Si(100)-(2×1):F with one F on each dimer atom, etch step (*Si)GeF3 + *Si-F → *Si + *Si + GeF4(g) (GeF4 leaving, with a neighbour's F; once the site has reacted with 2 F2; Ge in place of the reacting Si atom), 1.18 nm² cell by r²SCAN+rVV10 -> Ge-F separation at the saddle point (bond formed in the reaction) 1.75 Å, r(Si-F) at the TS, bond broken 2.48 Å, r(Ge-Si) at the TS, bond broken 3.02 Å, lower bound for the TS imaginary mode (magnitude) 109 1/cm
Mg at the Σ17 (410)[001] symmetric tilt grain boundary in fcc Cu, substituting for Cu, 1.26 solute atoms per nm² by LAK + Landauer transport (remark: the same calculation in r2SCAN missed its lab check on pure metals' clean boundaries; may not be converged) -> added area-specific resistance vs. the undoped boundary 0.001 fΩ m², RA 0.134 fΩ m², mean electron reflection probability 13.2 %, area-normalised Landauer conductance, G/A 0.9829 ×10¹⁵ S/m²
Hf-doped β-Ga2O3 (C2/m, 2.5% of Ga sites substituted, 9.5×10²⁰ cm⁻³), periodic array of neutral dopants, site beside 6 O, at the undoped r2SCAN lattice, no spin-orbit coupling by HSE06 on r²SCAN geometries (remark: not checked against measurements) -> mean energy of the lowest Hf d level in the conduction band (above the valence band edge) 6.81 eV, bottom of the lowest Hf d level in the conduction band (above the valence band edge) 6.72 eV, top of the lowest Hf d level in the conduction band (above the valence band edge) 6.85 eV, filling of the lowest Hf d level in the conduction band 0.0 %, share on Hf of the lowest Hf d level in the conduction band 58 %
reaction star-C4* → CCC* + C* on Ni-terminated δ-Ni2Si(100) (axes b < a < c), star-C4: three bare carbon atoms around a fourth by rev-vdW-DF2 (remark: not checked against measurements; the surface itself rearranges) -> reaction energy at infinite separation of the adsorbed species -0.08 eV
(In, Ta):HfO2, antipolar orthorhombic Pbca, In/(all cations) = 6.25%, Ta/(all cations) = 6.25%, stress-free, one quasi-random Hf28In2Ta2O64 cell by PBEsol (remark: not checked against measurements) -> total energy relative to the ferroelectric orthorhombic phase (Pca21) -14.6 meV per formula unit
the aqueous cleavage of the Si-O bond of Si(CH3)(OH)2-OSiH3 (a cluster model of a low-k organosilicate) by water, 3 further explicit waters, in pure water, associative path by r²SCAN-D4/SMD//B3LYP-D4 (remark: this method missed its lab check; the change with temperature is unreliable) -> log10 of the pseudo-first-order Eyring rate constant per bond in s⁻¹ at 80 °C in pure water -2.6, log10 of the pseudo-first-order Eyring rate constant per bond in s⁻¹ at 160 °C in pure water -1.6
isolated slab of 4 cation layers cleaved from bulk rutile GeO2 (P42/mnm) along the (101) plane, bare by one-shot HSE06 on r²SCAN+rVV10 orbitals and geometries (remark: not checked against measurements) -> E_surf (mean of both faces) 1.6 J/m^2, excess energy over the rutile-type (P42/mnm) bulk crystal 579.3 meV per cation
ClF3 adsorbed on an α-cristobalite SiO2(101) slab carrying 4.9 Si-CH3 per nm², coverage 0.61 per nm², intact by RPBE-D3//r²SCAN+rVV10 (remark: not checked against measurements; at best metastable, as a reacted form is lower in r2SCAN+rVV10) -> adsorption energy E_ads (negative = exothermic) -0.34 eV
gas-phase dissociation Me2SO → CH3SO + CH3, parent molecule: dimethyl sulfoxide by CCSD(T)//ωB97X-D3(BJ) (remark: not checked against measurements) -> BDE(0 K) 2.25 eV
fluorinated α-Al2O3(0001), with 15.3 F per nm², reaction Al* + 3 F* + 2 Hhfac(g) → Al vacancy + AlF(hfac)2(g) + 2 HF(g) at a top Al atom (originally bonded to 3 O and 3 F), 1.37 nm² cell by RPBE//r²SCAN+rVV10 (remark: r2SCAN+rVV10 missed its lab check on which materials etch) -> ΔE_overall per atom removed 1.99 eV
gas-phase dissociative ionization e⁻ + HfCp(NMe2) → HfCp⁺ + NMe2 + 2 e⁻ by B2GP-PLYP-D3(BJ)//ωB97X-D3(BJ) (remark: not checked against measurements; a ground state's spin is unsure) -> thermochemical threshold E_th(0 K) 9.90 eV
Cu substituting for Sc at the coincidence interface of Al3Sc(111) with Ti-terminated TiN(111), substituting for Sc 2.9 Å from the interface plane, one solute atom per 0.87 nm², matched at 1:4 surface cells, rotated by 0°, TiN strained by -3.4% and -3.4% by r2SCAN (remark: not checked against measurements; an idealized interface, with no sites tried inside the TiN) -> E_seg relative to a substitutional site in bulk Al3Sc (negative if bound) -0.09 eV
a-In–Ga–Zn–O with cation ratio In:Ga:Zn = 3:1:1, In atom (bonded to 5 O; to 6 O without the defect; 2.39 Å from the defect) at an O vacancy (charge +2; the missing O was bonded to 2 In, 1 Ga and 1 Zn; nearest metals Zn at 2.1 Å, In at 2.4 Å, Ga at 2.5 Å, In at 2.7 Å and Zn at 3.3 Å) by HSE06 on r²SCAN geometries (remark: such values missed their lab check, which had only other elements; a learned potential made the glass; includes a lasting rearrangement of the glass) -> ¹¹⁵In quadrupole coupling C_Q (eQV_zz/h) -164 MHz
CsCl-type NiAl(110) / C11b MoSi2(110) junction, listed from the bottom up, matched at 8:5 surface cells, strained by up to 1.7%, each crystal's close-packed rows turned from the last one's by 24° by PBEsol + Landauer transport (remark: the same calculation in r2SCAN missed its lab check on sharp joins of pure metals; an idealized interface; sensitive to the cell, as the crystal has few channels) -> RA 9.91 fΩ m², ⟨R⟩ for electrons incident from the bottom NiAl 93.4 %, mean R for electrons entering the interface from the upper MoSi2 43.6 %, area-normalised Landauer conductance, G/A 0.06916 ×10¹⁵ S/m²
rock-salt TiN(001) / bcc W(110) junction, listed from the bottom up, matched at 12:15 surface cells, strained by up to 1.7%, each crystal's close-packed rows turned from the last one's by 8° by LAK + Landauer transport (remark: the same calculation in r2SCAN missed its lab check on sharp joins of pure metals; an idealized interface) -> RA 1.78 fΩ m², ⟨R⟩ for electrons incident from the bottom TiN 69.8 %, R̄ (incident from top W) 51.5 %, area-normalised Landauer conductance, G/A 0.3402 ×10¹⁵ S/m²
a-In–Ga–Zn–O with cation ratio In:Ga:Zn = 1:1:2, Ga atom (bonded to 4 O at 1.80 to 1.88 Å), defect-free, quenched sample 1 by r2SCAN (remark: such values missed their lab check; a learned potential made the glass) -> ⁷¹Ga C_Q 19.8 MHz, asymmetry η_Q of the quadrupole coupling tensor 0.76
3R-MoS2 in R3m, tin replacing sulfur, on the 3a site with 3 Mo neighbours at a mean 2.40 Å by DD-RSH-CAM (remark: a charge may not be stable) -> (+/0) level relative to the valence band maximum 0.00 eV, (+/0) level's depth below the conduction band minimum 1.38 eV
Rh in Fm-3m, free-standing 1.75 nm thick (110) film, 13 atomic layers, 300 K, current along [1-10], by projection on atomic spheres by r2SCAN (remark: magnetic here, unlike the bulk, perhaps spuriously; functionals differ widely on its moments) -> G_layer/G_total (ballistic, layer 7 from the top) 8.5 %
gas-phase reaction AlI → Al + I by PBE0-D3(BJ) -> initial-state Al-I bond length for the ligand that is lost 2.556 Å, total WMBO to the leaving ligand 1.24, inverse compliance constant of the breaking bond 127 N/m, total Bader charge of the departing ligand in the reactant complex -0.77 e, vertical electronic dissociation energy (unrelaxed fragments) 384 kJ/mol
ZB GaAs, hafnium replacing gallium, charge +1, no free-carrier scattering, 1e20 defects/cm³ by PBEsol (partly with r²SCAN force constants) + T-matrix and Boltzmann transport (remark: the same calculation in r2SCAN missed its lab check on dopants that give free carriers; the defect's scattering is probably a little low; from a small supercell, whose images affect the defect strongly) -> average phonon-defect scattering rate at 0.5 THz due to force-constant changes only 0.11 ns⁻¹, average phonon-defect scattering rate at 1 THz due to force-constant changes only 2.6 ns⁻¹, average phonon-defect scattering rate at 1.5 THz due to force-constant changes only 31 ns⁻¹, average phonon-defect scattering rate at 2 THz due to force-constant changes only 76 ns⁻¹, average phonon-defect scattering rate at 3 THz due to force-constant changes only 36 ns⁻¹, average phonon-defect scattering rate at 4 THz due to force-constant changes only 7.3 ns⁻¹
Si0.5Ge0.5(100)-(2×1):H surface (one H per dimer atom), reaction Si-H* + Ti(OiPr)4 → Si-Ti(OiPr)3* + iPrOH (ligand exchange on a hydrogen-ended surface), 1.22 nm² cell by HSE06-D3(BJ)//r²SCAN+rVV10 (remark: not checked against measurements; one random arrangement of the alloy) -> overall energy barrier including desorption (largest rise from any state to a later one) 1.12 eV
Pca2_1 ZrO2 (111) slab in vacuum (3 cation layers), polar axis c, 1×2 cell, with 1 × (O²⁻ added on the positive face and O²⁻ taken off on the negative face) per 92 Å² cell by one-shot HSE06 on r²SCAN+rVV10 orbitals and geometries (remark: this method missed its lab check; the k-mesh can miss a band edge) -> ionisation energy from the bulk band edge (polarisation's positive face) 7.97 eV, depth of the bulk valence band maximum below the vacuum level of the negative polar face 7.85 eV
wurtzite GaN in P63mc, Al on Ga's site next to interstitial N, charge 0, spin 1/2, about C1 symmetry, nucleus: Ga with 4 N at 1.91 to 1.95 Å, 5.38 Å from the atom with the most spin by r²SCAN on HSE06 geometries (remark: the isotropic part lacks core polarization; in a test radical the isotropic part was over 25% off the all-electron value) -> A_iso(⁶⁹Ga) 9.86 MHz, ⁶⁹Ga anisotropic hyperfine parameter b (A∥ = a + 2b) 1.14 MHz
SiF4 on a chlorinated rutile TiO2(110) slab with 2.6 terminal and 2.6 bridging Cl per square nanometre, coverage 0.87 per nm², intact by r²SCAN+rVV10 (remark: at best metastable, as a reacted form is lower in r2SCAN+rVV10) -> energy cost of deforming the surface to its adsorbed geometry 0.04 eV, adsorbate contribution to the deformation energy 0.03 eV, interaction energy of the deformed adsorbate and surface -0.83 eV, nonlocal dispersion component of E_ads -0.35 eV, change in zero-point energy upon adsorption 0.03 eV, maximum adsorbate vibrational wavenumber (harmonic approximation) 1059 1/cm